When monoclinic PbCdSnSe<sub>3</sub> (space group Cm) is calculated with PET-OMat-S (machine-learned potential), the elastic Debye temperature θ<sub>D</sub> is 175.1 K.
We ran PBEsol on C<sub>P</sub> in rhombohedral Na<sub>4</sub>HgP<sub>2</sub> (space group R-3m) (sublattice concentration 1/8) and found that its substitutional energy is 4.54 eV.
We ran MACE-MPA-0 (machine-learned potential) on orthorhombic Hf<sub>4</sub>Ti<sub>2</sub>SiGeO<sub>16</sub> (space group Pmmm) and found that its volume is 11.2 Å^3/atom.
We ran PBEsol on a 2D sheet of Sb<sub>2</sub>AsPO<sub>8</sub> (remark: doubtful) and found that its E<sub>vac</sub> − E<sub>CBM</sub> is 3.16 eV.
We ran PBEsol on the cubic Li<sub>2</sub>RhGa (110) surface (space group F-43m) (t<sub>film</sub> = 4.2 Å) and found that its ⟨d<sub>NN</sub>⟩ is 2.492 angstrom, its film thickness t from the outermost nuclear positions is 3.074 angstrom and its shortest interatomic distance is 2.389 angstrom.
When V<sub>S</sub><sup>×</sup> in rhombohedral ordered Rb<sub>2</sub>S<sub>0.5</sub>Te<sub>0.5</sub> (space group R-3m) (supercell size: 24 atoms, reference: pure elements) is calculated with SevenNet-0 (machine-learned potential), the formation enthalpy is 1.94 eV.
We ran PBE on As<sub>Se</sub> (next to 1 Hg and 3 Mg) in rhombohedral ordered Mg<sub>0.5</sub>Hg<sub>0.5</sub>Se (space group R3m) (As doping level: 25%) (remark: doubtful) and found that its net spin magnetization integrated over the cell is 0.102 μB and its maximum site-projected spin moment is 0.040 μB.
When the rock-salt ZnO (110) surface (space group Fm-3m) (t<sub>film</sub> = 6.0 Å) is calculated with HSE06, the computed E<sub>g</sub> is 1.55 eV. In experiments on bulk ZnO (phase not stated), the band gap is 3.2 eV (near room temperature).
We ran PBEsol on the orthorhombic NbW<sub>2</sub>MoSi<sub>8</sub> (010) surface (space group Cmmm) (t<sub>film</sub> = 11.9 Å) and found that its surface energy σ is 2.56 J m⁻².
When the (11-20) surface of SnSi3 (space group R3m) (4.1 Å film, hydrogen-capped) is calculated with HSE06@PBE, the computed E<sub>g</sub> is 2.69 eV.
When Si<sub>Al</sub> in tetragonal RuCuAl<sub>2</sub> (space group P4/mmm) (sublattice concentration 1/16) is calculated with r2SCAN (remark: doubtful: it includes the strain energy of another functional's geometry), the substitutional energy is 0.46 eV.
We ran HSE06 on a 2D sheet of Sb<sub>2</sub>Se<sub>2</sub>Te and found that its computed E<sub>g</sub> is 1.19 eV.